Simulation summary

We ran r2SCAN on HSE06 geometries on a N atom occupying an O lattice site paired with a N atom occupying an O lattice site in monoclinic HfO<sub>2</sub> (P2<sub>1</sub>/c) (charge +3, spin 1/2, on the O site with 3 Hf at a mean 2.08 Å and the O site with 3 Hf at a mean 2.08 Å, about C1 symmetry, nucleus: Hf with 5 O at 2.00 to 2.11 Å and 2 N at 2.28 to 2.33 Å, 2.28 Å from the atom with the most spin) and found that its net spin on the atom (in its Voronoi cell) is 0.068 electrons.
When the reaction SiMe2Cl2 → SiC2H6* + Cl* + Cl* (SiMe2Cl2 = dichlorodimethylsilane) on clean W(110) (1.13 nm² supercell, gas pressure 10 Pa) is calculated with transition-state theory on r2SCAN+rVV10 (remark: this method missed its lab check on sticking probabilities; with estimated vibrations), the log10 of the prefactor of the reaction from the adsorbed state in s⁻¹ (250 °C) is 12.1 and the log10 of the rate constant of the reaction from the adsorbed state in s⁻¹ (250 °C) is 8.4.
We ran GGA-PBEsol on the band of the antisymmetric Si-N stretch of NH bonded to two Si (one mode per cell) at the reacting site after the step N-H* + SiH2I2 → N-SiH2I* + HI on (0001) surface of β-Si<sub>3</sub>N<sub>4</sub> bearing 6.0 NH<sub>2</sub> and 6.0 NH per square nanometer (in-plane cell area of 1.5 nm²) (remark: the product may have lower forms) and found that its mean length of the stretching bonds is 1.706 Å.
When bis(cyclopentadienyl)cobalt adsorbed on a full inhibitor layer of acetic acid (bound by AcOH → C2H3O2* + ½ H2; 6.7 per nm²), less one molecule per cell, on bare Cu(111) (1.48 nm² cell, gas at 10 Pa) is calculated with transition-state theory on rev-vdW-DF2//r2SCAN+rVV10 (remark: not checked against measurements; with estimated vibrations), the log10 of the equilibrium fractional coverage by the intact molecule, ignoring reactions (250 °C) is -6.6.
When the reaction MoO2Cl2 → MoO2Cl2* (between the inhibitors) at a full inhibitor layer of trimethoxy(propyl)silane (bound by Si(nPr)(OMe)3 → SiC6H15O3* + ½ H2; 1.9 per nm²) on clean Ru(0001) (1.57 nm² supercell, gas pressure 10 Pa) is calculated with transition-state theory on rev-vdW-DF2//r2SCAN+rVV10 (remark: not checked against measurements; from a constrained structure, not a true saddle; the adsorbed precursor is ionized, so this holds only at about one per cell; the inhibitors move aside, over an unknown barrier; the top may be a constrained point on the way into the layer; with estimated vibrations), the log10 of the rate constant of the reaction from the adsorbed state in s⁻¹ (400 °C) is 6.7.
We ran ωB97M(2)//PBE0-D3(BJ) on the gas-phase reaction Ca(MeCp)2 → Ca(MeCp) + MeCp (remark: not checked against measurements) and found that its bond dissociation enthalpy at 298 K is 373.1 kJ/mol.
When a Ta atom occupying a Nb lattice site in B-Nb<sub>2</sub>O<sub>5</sub> (C2/c) (using elemental reference phases for the atomic chemical potentials) is calculated with rev-vdW-DF2 with HSE06 band edges (remark: not checked against measurements), the formation energy with Fermi level in mid gap is -0.59 eV and the most stable charge with Fermi level in mid gap is 0.00 e.
When Ge–O bond cleavage in GeF<sub>3</sub>-OGe(OH)<sub>3</sub> (a cluster model of GeO<sub>2</sub>) by HF together with H<sub>3</sub>O⁺ in aqueous solution (extra explicit H2O: 3, etchant: 1 mol/L, preassociated, mechanism: associative, path: alternative to lowest found) is calculated with LC-ωPBE-D3(BJ)/SMD//B3LYP-D4 (remark: this method missed its lab check; rough, as a constrained structure stands in for a saddle), the Gibbs energy barrier at 25 °C (largest rise from the reactants or any minimum reached first) is 42.1 kJ/mol.
When IrY<sub>3</sub> (Pnma) (after r2SCAN structural relaxation, unit cell with c < a < b) is calculated with HSE, the product ρλ of resistivity and mean free path (constant mean free path, along a) is 42.6 ×10⁻¹⁶ Ω m², the product ρλ of resistivity and mean free path (constant mean free path, along b) is 34.0 ×10⁻¹⁶ Ω m², the product ρλ of resistivity and mean free path (constant mean free path, along c) is 27.8 ×10⁻¹⁶ Ω m² and the product ρλ of resistivity and mean free path (constant mean free path, from the conductivity's mean over directions) is 33.8 ×10⁻¹⁶ Ω m².
When a hydroxyl's O at interstitial H (charge -1; with two electrons trapped on metals) in amorphous In-Ga-Zn oxide (In:Ga:Zn = 2:1:1) is calculated with LAK ΔSCF on r2SCAN geometries (remark: a learned potential made the glass; most sites may ionize in a larger cell; some sites aren't minima in HSE06; most sites include a lasting rearrangement of the glass; most sites are probably less stable than at charge +1), the scatter (1σ) of the core-level O 1s binding-energy shift (over 27 sites) is 0.59 eV.
When gaseous VBr4 (name: vanadium tetrabromide) is calculated with ωB97M-V without VV10//ωB97X-D3(BJ), the dipole moment is 0.00 D.
We ran r²SCAN on interstitial H in AlTi (P4/mmm) (H<sub>2</sub> partial pressure of 1 bar, provided no compound precipitates) (remark: not checked against measurements; run without spin, though r2SCAN would give the crystal moments; beyond the dilute limit, so only a formal value) and found that its log10 of the solubility in H atoms per host atom (100 °C) is -1.9.
When the IrF(OH) + F⁻ channel of DEA to gaseous IrF<sub>2</sub>(OH) is calculated with ωB97M-V//ωB97X-D3(BJ) (remark: not checked against measurements), the thermochemical threshold energy at 0 K is 0.03 eV.
When TiBr<sub>4</sub> adsorbed on the α-quartz SiO<sub>2</sub> (0001) surface (9.7 geminal silanols nm⁻²) (molecular adsorption, coverage 0.70 nm⁻²) is calculated with rev-vdW-DF2//r2SCAN+rVV10 (remark: the same calculation in r2SCAN+rVV10 missed its lab check), the adsorption energy (negative if bound) is -0.44 eV.
When interstitial Ir in α-Al<sub>2</sub>O<sub>3</sub> (R-3c) (net magnetization 1 μB (q = +2), 0 μB (q = +1)) is calculated with DD-r2SCAN (remark: such values missed their lab check), the relaxation energy (charge +2, from the geometry of charge +1) is 2.05 eV, the Huang Rhys factor (charge +2, from the geometry of charge +1) is 69, the effective phonon energy (charge +2, along the +2/+1 configuration coordinate) is 25 meV, the relaxation energy (charge +1, from the geometry of charge +2) is 2.04 eV, the Huang Rhys factor (charge +1, from the geometry of charge +2) is 61 and the effective phonon energy (charge +1, along the +2/+1 configuration coordinate) is 28 meV.
We ran r²SCAN on an O atom (bonded to 1 In and 3 Zn; 3.57 Å from the defect) at interstitial H (charge -1; as H on metal; nearest metals In at 1.9 Å, In at 1.9 Å, In at 3.1 Å, Zn at 3.1 Å and Zn at 3.2 Å) in amorphous indium zinc oxide with an atomic In:Zn ratio of 1:2 (remark: such values missed their lab check; a learned potential made the glass; usually not the lowest form at this charge) and found that its quadrupole coupling C_Q of ¹⁷O is -3.05 MHz and its field-gradient asymmetry η is 0.47.
When CHCHCH on Si-terminated C54-TiSi<sub>2</sub>(111) is calculated with RPBE//rev-vdW-DF2 (remark: the same calculation in rev-vdW-DF2 missed its lab check), the formation energy (against CH4(g) and H2(g)) is 4.01 eV.
We ran PBEsol ΔSCF on r2SCAN+rVV10 geometries on a surface Ti atom (bonded to H and 5 N; 0.1 Å below the adsorbate-free surface's top heavy atom; one of 2 alike) beside intact adsorbed Si2H6 on bare (100) face of TiN (coverage 0.86 × 10¹⁴ cm⁻²) (remark: its lab check passed, but had no case like this) and found that its core-level Ti 2p3/2 binding-energy shift (relative to the substrate's own line) is 0.03 eV.
When perovskite BaTiO<sub>3</sub> with 1 Y and 1 Nb both substituting for Ti per 8 formula units (space group Cm, lowest-energy configuration sampled, fully relaxed at zero pressure) is calculated with r2SCAN+rVV10 (remark: not checked against measurements), the share of O in the valence band edge is 0.99, the share of Ti in the conduction band edge is 0.67, the share of Nb in the conduction band edge is 0.21 and the share of O in the conduction band edge is 0.11.
When gaseous pyridazine is calculated with ωB97X-D3(BJ), the C-H bond length is 1.084 Å, the shortest C-C bond length is 1.375 Å, the longest C-C bond length is 1.393 Å, the C-N bond length is 1.327 Å and the N-N distance is 1.323 Å.
We ran rev-vdW-DF2 on r2SCAN+rVV10 geometries on Ni single atom on defective free-standing 1H-MoS<sub>2</sub> monolayer with a seven-atom vacancy (1 Mo + its 6 S neighbours) (remark: the same calculation in r2SCAN+rVV10 missed its lab check; the empty opening is metastable) and found that its binding energy (at its deepest site, against the free atom, positive if bound) is 5.62 eV and its energy relative to an adatom on the pristine sheet (at its deepest site) is -2.20 eV.
When 1,3-dimethylimidazol-2-ylidene adsorbed on bare Mo(110) (coverage 0.89 per nm², intact) is calculated with r2SCAN+rVV10, the shortest bond from adsorbate C to surface Mo is 2.12 Å, the shortest bond from adsorbate N to surface Mo is 2.11 Å, the largest change in C-C bond length on adsorption is 0.101 Å and the largest change in C-N bond length on adsorption is 0.099 Å.
We ran r2SCAN on HSE06 geometries on interstitial Ge in diamond-cubic Ge (Fd-3m) (at the measured lattice, charge +1, spin 1/2, about Cs symmetry, nucleus: Ge with 4 Ge at 2.44 to 2.46 Å, 3.39 Å from the atom with the most spin, mean of 2 alike) (remark: this charge is never the stable one; the isotropic part lacks core polarization) and found that its isotropic ⁷³Ge hyperfine coupling a is -9.97 MHz and its axial ⁷³Ge hyperfine coupling b (A∥ = a + 2b) is -0.35 MHz.
We ran r²SCAN on (B, Y)-codoped w-AlN with B on 16.7% and Y on 16.7% of cation sites (zero pressure, one Al<sub>32</sub>B<sub>8</sub>Y<sub>8</sub>N<sub>48</sub> SQS) and found that its static permittivity perpendicular to c (at fixed strain) is 10.65 and its static permittivity along c (at fixed strain) is 13.17.